Simulation summary

Crystal, Method, Remark, Computed dielectric film band gap (E_g) [eV]
a-Si2Y2O7/4H-SiC gate stack, dielectric-dependent PBE0, a learned potential made the glass, 7.294